Computed values

When a freestanding sheet of At<sub>2</sub>CLu<sub>2</sub> (space group P-3m1, no. 164) (3 layers thick) is calculated with OFR2, the calculated E<sub>g</sub>^dir is 1.083 eV.
We ran HISS on In2W3O12 (space group Pbcn) and found that its calculated E<sub>g</sub>^dir is 7.139 eV.